r2SCAN+rVV10 gives a surface O atom (bonded to 3 Zr; 1.9 Å below the surface's top heavy atom; one of 3 alike) of F-terminated m-ZrO2(-111) (18.0 F nm⁻²) (remark: the surface is metastable, as it has a lower form) a length of the shortest oxygen–zirconium bond of 1.97 Å and a maximum O–Zr bond length of 2.16 Å.